Simulation summary

At the PBEsol+DMFT level, an I dopant on a Te site in merenskyite (palladium ditelluride) (16.7% I-doped) shows a largest paramagnetic-state d-shell local moment at long times of 0.034 μB and a max. d-shell μ_inst of 0.825 μB. At the M08-SO level, Cs3PSe3 (R3m, No. 160) shows a theoretical band gap of 4.45 eV. According to DFT-r2SCAN, SnPt7Al4 (Cm, No. 8) (middle dopant pair) has an electronic DOS in a window of about ±0.4 eV centered on the Fermi energy of 0.304 states/eV per atom. According to DFT-r2SCAN, a (100) slab of BaZn2AlGe (I4mm, No. 107) (thickness t = 13.3 Å) has a workfunction of 3.28 eV. According to HISS, the (100) surface of Fe4Ni5 (I4/mmm) (3.8 Å film) has a net magnetic moment μ of 1.89 μ_B/atom. At the PET-OMAD-S+D3(BJ) (machine-learned potential) level, Na3Ca3Sb2Bi (P-62m) shows a heat of formation of -0.81 eV atom⁻¹. At the DFT-PBEsol level, Pb3CdSSe3 (Cm) shows a minimum optical phonon frequency ω_min at the Γ point (imaginary modes negative) of 46.84 cm⁻¹. According to DFT-PBEsol, the (311) surface of NiSi2 (Fm-3m) (4.9 Å film) has an electronic DOS in a window of about ±0.2 eV centered on the Fermi energy of 0.434 states/eV per atom. According to HISS+SOC, a (100) slab of Cs2TlSb (Imm2, No. 44) (thickness t = 11.5 Å) has a theoretical direct band gap of 0.519 eV. At the DFT-HSE06 level, a Ge dopant on a Sb site (site 1 of 8) in In3Ga4AlSb8 (Pm, No. 6) (1 out of 16) (remark: doubtful: it includes the strain energy of another functional's geometry) shows an energy of substitution of 0.99 eV. At the PBEsol+DMFT level, a (001) film of Fe2AgS3 (about 11 Å thick) shows a theoretical band gap of 0.00 eV. According to DFT-PBEsol, BeCdSn2As4 (I-4, No. 82) has an elastic stiffness coefficient c44 of 40.90 GPa, a Poisson's ratio νH in the Hill approximation of 0.279, a polycrystalline P-wave velocity of 4.298 km s⁻¹, a polycrystalline transverse sound velocity of 2.378 km s⁻¹ and a ΘD (elastic) of 270.7 K.